Computed values

compound, space group, case, functional, remark, result
clean CoSi2(111) with the surface stacking sequence Si/Co/Si, -, "surface Si atom (bonded to 3 Co and Si, and to Br and Ti of the adsorbate; level with the adsorbate-free surface's top heavy atom) beside reacted TiBr4 (split into Br3Ti (on Co and Si) and Br (on Co and Si)), surface coverage 0.91 nm⁻²", r²SCAN+rVV10, other products may be lower, length of the shortest silicon–cobalt bond 2.22 Å; longest Si–Co bond length 2.28 Å; Si-Si bond distance 2.53 Å; r(Si_surf–Br_ads) 2.41 Å; r(Si_surf–Ti_ads) 2.77 Å
(111) facet of CdF2, -, "reaction CdBr* + F* → Cd vacancy + CdFBr(g) at a top Cd atom (originally bonded to 7 F), 1.50 nm² supercell", ωB97M-V//r²SCAN+rVV10, not checked against measurements, desorption energy of the volatile etch product 4.60 eV
"H2S/zb-ZnS(110) (one molecule per top-layer Zn, 1/3 dissociated into SH and H)", -, "band of the S-H stretch of weakly hydrogen-bonded SH2 bonded to Zn (the highest in wavenumber of 3 such; one mode per cell) at the reacting site before the step S-H* + SiMe3(NMe2) → S-SiMe3* + HNMe2, 1.2 nm² surface cell", r²SCAN+rVV10, not checked against measurements, out-of-plane IR intensity per cell 15 km/mol
Co(0001) (clean surface), -, "P atom (bonded to 3 Co of the surface) of reacted PCl3 (split into P (on Co) and 3 × Cl (on Co)), surface coverage 1.19 nm⁻²", r²SCAN ΔSCF on r²SCAN+rVV10 geometries, "its lab check passed, but had no case like this; other products may be lower", "P 2p3/2 binding energy (referenced to the Fermi level, calibrated to one measured line) 127.83 eV"
"amorphous multicomponent oxide with In, Ga and Zn cations in a mole ratio of 2:3:1", -, "O atom (bonded to 3 Ga; 2.84 Å from the defect) at interstitial H (charge -1; as H on metal; nearest metals Ga at 1.7 Å, In at 2.2 Å, Ga at 2.8 Å, Zn at 2.9 Å and In at 3.0 Å)", r²SCAN, such values missed their lab check; a learned potential made the glass; usually not the lowest form at this charge; includes a lasting rearrangement of the glass, C_Q (e²qQ/h) of ¹⁷O 5.10 MHz; quadrupole asymmetry parameter η 0.19
interstitial H at the coincidence interface of C54 TiSi2(001) with N-terminated TiN(111), -, "one solute atom per 1.38 nm², matched at 7:19 surface cells, rotated by 4.2°, TiN strained by -3.1% and -3.6%, with a the shortest axis and c the longest", PBEsol, "the same calculation in r2SCAN missed its lab check; an idealized interface, with no sites tried inside the TiN; the fracture surfaces are metastable; the conductor would break within itself first", "Δ(2γ_int) per solute atom in the Rice-Wang model, solute on the TiSi2 fracture surface (negative = embrittling) -1.18 eV"
gas-phase oxidative addition MoCp2 + SiH2Cl2 → Mo(SiH2Cl)Cp2Cl, -, -, ωB97M-V//ωB97X-D3(BJ), this method missed its lab check on transition metals' reaction enthalpies, reaction free energy ΔG at 300 °C and 1 bar -10.6 kJ mol⁻¹; reaction free energy ΔG at 400 °C and 1 bar 9.0 kJ mol⁻¹
breaking of the Si–H bond in SiF3-H by HF plus H3O⁺ in water, -, "3 extra explicit H2O, [preassociated etchant] = 1 M, associative mechanism", B3LYP-D4/C-PCM, this method missed its lab check, free energy difference at 25 °C between the two points that fix the ωB97M-V barrier (upper minus lower) 89.0 kJ mol⁻¹
reaction AlH3(N(CH3)3)* → AlH3* + N(CH3)3* on Ir(111) precovered with 3.1 acac per nm², -, "1.61 nm² cell, acac: acetylacetonate", harmonic transition-state theory on rev-vdW-DF2, "this method missed its lab check on clean surfaces' barriers; the layer has a lower arrangement that the search missed; the barrier may be far too high, as the path may not begin at the reactant's lowest pose; the layer rearranges into a higher form than its reference, and a lower one may exist; the search may have missed a lower arrangement of the layer; any barrier to entering the layer is left out; only an estimate, as no saddle converged; may be too fast, as any rise to the separated fragments isn't counted", "log10 of the reactive uptake coefficient at 300 °C, excluding site blocking by the layer 0.0"
a-InZnO (In:Zn = 1:3), -, "In atom (bonded to 4 O; to 5 O without the defect; 2.14 Å from the defect) at an O vacancy (charge 0; the missing O was bonded to 1 In and 3 Zn; nearest metals Zn at 1.5 Å, Zn at 1.5 Å, In at 2.1 Å, Zn at 2.5 Å and Zn at 3.0 Å)", LAK on r²SCAN geometries, "such values missed their lab check, which had only other elements; a learned potential made the glass; it may ionize in a larger cell; the sign means little, as η is near 1", ¹¹⁵In quadrupolar coupling constant C_Q 161 MHz
reaction Al(CH3)3* → Al(CH3)2* + CH3* on Al-terminated θ-CuAl2(001) precovered with 3.8 (Cp) per nm², -, supercell area of 1.83 nm², harmonic transition-state theory on rev-vdW-DF2, "this method missed its lab check on clean surfaces' barriers; the surface itself rearranges; an adsorbed state may be short-lived; the barrier may be far too high, as the path may not begin at the reactant's lowest pose; the layer rearranges into a higher form than its reference, and a lower one may exist; the search may have missed a lower arrangement of the layer", "log10 of the site-normalized backward rate constant in s⁻¹ at unit coverages, 300 °C 8.5"
3-layer stack of H-MoTe2 in AbA BcB AbA stacking, -, "sites labeled bottom to top, uppercase for anions and lowercase for cations", rev-vdW-DF2, not checked against measurements; sensitive to the choice of valence shells, per-interface interlayer cohesive energy 22.73 meV/Å²
gas-phase abstraction Rh(EtCp)(chd) + CH3 → Rh(cyclo[CH2CHCHCHCHCH])(EtCp) + CH4, -, "chd: 1,3-cyclohexadiene", ωB97X-D3(BJ), -, "doublet TS entropy relative to isolated reactants (T = 298 K, p = 1 bar) -135.2 J/(mol K); zero-point energy correction to the activation enthalpy from separated reactants (doublet pathway) -3.5 kJ mol⁻¹"
cubic Y2O3, Ia-3, "Al on Y's site next to Zr on Y's site, charge 0, spin 1/2, on the Y site with 6 O at a mean 2.28 Å and the Y site with 6 O at a mean 2.28 Å, about C1 symmetry, nucleus: Y with 6 O at 2.24 to 2.39 Å, 3.84 Å from the atom with the most spin", HSE06, -, integrated spin magnetization in the atom's Voronoi volume 0.114 electrons; atomic s spin population ρ_s (PAW sphere) 0.004 electrons; p-orbital spin population in the atom's PAW sphere 0.016 electrons; d contribution to the site's PAW-sphere spin magnetisation 0.051 electrons; N_f↑ − N_f↓ in the atom's PAW sphere 0.004 electrons
Hf, "P6_3/mmc, hexagonal", "Co replacing Hf at the I_2 fault, (0001) plane,", RPBE on r²SCAN geometries, not checked against measurements; a lower structure may be missing, "E_seg at the site nearest the fault plane, negative for binding 0.043 eV; segregation energy at the lowest-energy site near the fault (negative = bound) -0.125 eV"
unmodified gold (111), -, "ordered monolayer of the sulfonic acid C6H6O3S (R-SO3H → RSO3* + ½ H2, R = phenyl), 3.43 molecules/nm², 1 per cell", rev-vdW-DF2, this kind of calculation missed its lab check; such changes were mostly too negative; without the herringbone reconstruction, ΔWF upon coating -1.46 eV
clean GaN(10-10) surface, -, "C atom (bonded to 3 H and Pt; C-Pt 2.07 Å) of intact adsorbed Pt(MeCp)Me3, surface coverage 1.01 nm⁻²", r²SCAN on r²SCAN+rVV10 geometries, "partly dissociated, with a bond stretched by over 18%; at best metastable, as a reacted form is lower", "ground-state q_Bader(C) -0.16 e; Bader charge on core-ionised C, counting the hole's positive charge -1.05 e; adsorbate Bader electron gain in the core-hole state (overstates charge transfer) 0.20"
bare Mo(110), -, "band of the antisymmetric deformation of CH3 bonded to Al and Mo (the higher in wavenumber of 2 such; one mode per cell) at the reacting site after the step AlHMe2 → AlMe2* + H*, 1.1 nm² cell", PBEsol, not checked against measurements; the product may have lower forms, out-of-plane IR intensity per cell 3.3 km/mol
"m-ZrO2 (-111) slab in vacuum (P21/c, 6 cation layers)", -, "bare, doped with 1 N for O and 1 F for O per 44 Å² cell, dopants in the outermost cation layer", r²SCAN+rVV10, not checked against measurements, "average bond-vector change from doping in cation layer 1, counting from the doped side 0.14 Å; average bond-vector change from doping in cation layer 2, counting from the doped side 0.04 Å; average bond-vector change from doping in cation layer 3, counting from the doped side 0.01 Å; average bond-vector change from doping in cation layer 4, counting from the doped side 0.00 Å; average bond-vector change from doping in cation layer 5, counting from the doped side 0.00 Å; average bond-vector change from doping in cation layer 6, counting from the doped side 0.01 Å"
ordered Hf0.5Zr0.5O2, "Pc, monoclinic", "(N_O + Ga_Hf) complex, polar orthorhombic phase, Hf and Zr in alternate (001) planes, charge +2, on the O site with 2 Hf at 2.12 to 2.24 Å and 2 Zr at 2.15 to 2.26 Å, atom: Ga with 4 O at 1.85 to 2.02 Å and 1 N at 1.96 Å, part of the defect", r²SCAN, -, Ga Bader charge q (ground state) 1.91 e
complex of hydrogen with silicon-site platinum close to where Si3N4 meets (001)-oriented Si, -, "3.9 Å deep in Si, measured from interface 1", TASK, one site in one model; one charge is only metastable; not checked against measurements, (-1/-2) charge transition level above the Si VBM 1.18 eV
isolated Al adatom at the A-type step (square microfacet) of Re(0001), -, -, transition-state theory on PBEsol with r²SCAN+rVV10's prefactor, the same calculation in r2SCAN+rVV10 missed its lab check on barriers, terrace diffusion hop rate per path at 25 °C 3.3e+10 s⁻¹; terrace diffusion hop rate per path at 100 °C 8.4e+10 s⁻¹
a-InZnO (In:Zn = 1:5), -, "Zn atom (bonded to 4 O; to 5 O without the defect; 2.08 Å from the defect) at an O vacancy (charge 0; the missing O was bonded to 4 Zn; nearest metals Zn at 1.7 Å, Zn at 1.8 Å, Zn at 1.9 Å, Zn at 2.1 Å and Zn at 3.2 Å)", r²SCAN, not checked against measurements; a learned potential made the glass; it may ionize in a larger cell; with the core hole its sign may differ, Zn 1s BE shift (initial state only) vs. mean Zn BE of the defect-free film 0.46 eV; initial-state Zn 1s core-level binding energy shift relative to the same atom in the defect-free structure 0.72 eV
gas-phase ligand-exchange reaction MoOF4 + SiH2I2 → MoOF3I + SiH2FI, -, -, transition-state theory with Eckart tunneling on PW6B95-D3(BJ)//ωB97X-D3(BJ), "not checked against measurements; part of the path wasn't followed, so the barrier may be higher", log₁₀ of the rate coefficient in cm³ molecule⁻¹ s⁻¹ at 100 °C in the high-pressure limit -20.8; log₁₀ of the rate coefficient in cm³ molecule⁻¹ s⁻¹ at 200 °C in the high-pressure limit -19.6; log₁₀ of the rate coefficient in cm³ molecule⁻¹ s⁻¹ at 300 °C in the high-pressure limit -18.7; log₁₀ of the rate coefficient in cm³ molecule⁻¹ s⁻¹ at 400 °C in the high-pressure limit -18.1